DFT results

According to PBEsol ΔSCF on r2SCAN+rVV10 geometries, a surface Mo atom (bonded to 2 H and 10 Mo, and to 2 C of the adsorbate; level with the adsorbate-free surface's top heavy atom) beside reacted SiH3(NEt2) (split into C4H11NSi (on Mo) and 2 × H (on Mo)) on clean Mo(110) (coverage 0.89 per nm²) (remark: its lab check passed, but had no case like this; other products may be lower) has a Mo 3d5/2 core-level binding energy (CLBE, Fermi-level reference, aligned to one measured peak) of 227.92 eV and a XPS chemical shift of Mo 3d5/2 from the substrate component of 0.02 eV.